DFT results

Si5Sn [P3m1] by GFN1-xTB (tight binding) => elastic constant C44 30.53 GPa, Poisson's ratio (Hill average) 0.296, Vickers hardness (empirical estimate) 5.393 GPa, longitudinal speed of sound in a polycrystal 6.345 km/s, transverse speed of sound in a polycrystal 3.414 km/s, elastic Debye temperature 396.7 K
TlPS2TeSe [P1] by DFT (r2SCAN) => volume 29.9 Å³ per atom
Na2ScGaS4 [I-4] by DFT (r2SCAN) => lowest optical phonon at the zone centre (negative if imaginary) 94.15 cm⁻¹, mean electronic relative permittivity 4.100, long-wavelength refractive index (mean over directions) 2.025, birefringence (extraordinary less ordinary index) -0.004
MgThI2Br4 [C2/m] by HSE06+D3(BJ) => hole mass (harmonic mean over directions) 1.542 m_e, highest zone-centre vibration of the computed cell 294.1 cm⁻¹, energy of mixing from MgThI6 and MgThBr6 in the P-31m structure 4.890 meV/atom
Ag2CuAsS4 [I-4] by DFT (PBEsol) => formation energy -0.14 eV per atom
Rb2PbZnF6 [Fm-3m], 2.5 GPa by DD-PBE0 => calculated band gap 7.41 eV
PbGe2SSe2 [P-3m1] by DFT (r2SCAN) => volume 23.5 Å³ per atom
NaLi2BiI6 [R3], biaxially strained by +3% in the (0001) plane, cell otherwise fixed by DFT (r2SCAN) => energy relative to the unstrained cell 7.130 meV/atom, mean in-plane stress, positive in tension 0.973 GPa
CsLaS2 [R-3m] by DFT (r2SCAN) => lowest optical phonon at the zone centre (negative if imaginary) 54.92 cm⁻¹
ordered LuSBr0.5I0.5 [Pmm2] by DFT (LDA) => volume 28.1 Å³ per atom
infinite-layer CaCuO2 by OFR2 => formation energy -1.90 eV per atom
ordered Cd0.2Hg0.8Se0.4Te0.6 [I-4m2] by HISS => calculated smallest direct gap 0.448 eV, hole mass (harmonic mean over directions) 0.095 m_e
ScTa2Al4 [I4/mmm] by DFT (PBEsol) => lowest optical phonon at the zone centre (negative if imaginary) 126.0 cm⁻¹, resistivity from phonons at 300 K (in the basal plane) 25.17 μΩ cm, resistivity from phonons at 300 K (along c) 19.27 μΩ cm, electron-phonon coupling constant λ 0.289, electrons' mean free path at 300 K 8.293 nm
ordered In0.8Al0.2P0.2Sb0.8 [I-4m2] by r²SCAN+SOC => volume 31.9 Å³ per atom
ordered Mg0.75Zn0.25O [Pm-3m], biaxially strained by +1% in the (001) plane by DFT (r2SCAN) => calculated smallest direct gap 4.171 eV
ordered Hf0.5Zr0.5B2 [Pmmm], 1/1 SL by DFT (r2SCAN) => volume 10.1 Å³ per atom
ordered Mg0.2Zn0.8 [I4/m], lattice fixed to that of MgAl4 by DFT (r2SCAN) => resistivity times mean free path, ρλ (along c) 7.120 10⁻¹⁶ Ω m²
GaSiCN [P3m1], lattice fixed to that of AlSiCN by hybrid DFT (HSE06) => calculated smallest direct gap 4.499 eV
Co4Rh [I4/m], biaxially strained by +1% in the (001) plane by DFT (r2SCAN) => net magnetic moment 1.72 μB per atom
TiTa2Nb5 [I4/mmm], lattice fixed to that of TiTa2W5 by DFT (r2SCAN) => resistivity at 300 K 21.8 μΩ cm
K3TaTe4 [I-43m] by PET-OMat-S (machine-learned potential) => formation energy -0.78 eV per atom
Cu2MgSiSe2Te2 [Fmm2] by evGW@r²SCAN => calculated band gap 1.38 eV
NaLuO2 [P63/mmc] by DFT (PBEsol) => static dielectric constant 14.9
Cu2SnS3 [Imm2] by DFT (r2SCAN) => density of states within about 0.2 eV of the Fermi level 0.042 states/eV per atom
ordered PbSe0.5Te0.25S0.25 [Cm] by GFN1-xTB (tight binding) => elastic Debye temperature 176.3 K
SrZn2SnGe [I4mm], lattice fixed to that of SrZn2GaGe by DFT (PBEsol) => resistivity times mean free path, ρλ (along c) 20.23 10⁻¹⁶ Ω m²
HfNbMn2 [P4/mmm] by DFT (LDA) => net magnetic moment 0.00 μB per atom
ordered W0.5Mo0.5Si [P4mm] by PBEsol+DMFT => largest lasting moment of a d shell in the paramagnet 0.057 μB, largest instantaneous moment of a d shell 1.704 μB, mass enhancement of the quasiparticles 1.040
Sc4La3BiO12 [P1] by DFT (r2SCAN) => volume 13.4 Å³ per atom
ordered BeSn0.5Ge0.5PAs [C2] by optPBE-vdW (remark: doubtful) => mean electron effective mass 0.32 electron masses
RhIrNi2Al4 [Pmm2] by MS2 => density of states within about 0.2 eV of the Fermi level 0.399 states/eV per atom
orthorhombic GeSe, biaxially strained by -1% in the (001) plane by rVV10 => energy relative to the unstrained cell 0.594 meV/atom, mean in-plane stress, positive in tension -0.385 GPa